- Si2GeO6 (C2), +2.25% biaxial strain in the (001) plane, other dimensions held: DFT-PBE calculated smallest direct gap 4.654 eV
- ordered Si<sub>0.5</sub>Ge<sub>0.5</sub> (P3m1, #156), -1.5% [1-100] uniaxial strain: WC calculated smallest direct gap 0.574 eV
- BaCaTi<sub>2</sub>O<sub>6</sub> (Fm-3m, #225), ε<sub>biax</sub> = +1.5% in the (111) plane, all other strains zero: PBE0 calculated smallest direct gap 3.853 eV
- spinel CdY<sub>2</sub>Se<sub>4</sub>, strained +2.25% in shear between [110] and [001]: GLLB-SC calculated smallest direct gap 1.585 eV